Simulation summary

Compound & Theory & Remark & Formation energy (against CH4(g) and H2(g)) [eV] \\
\hline
CH$_3$CH$_2$CH$_2$CH$_2$ on Ru(10$\bar{1}$5) & optB88-vdW//rev-vdW-DF2 & the same calculation in rev-vdW-DF2 missed its lab check & 1.51 \\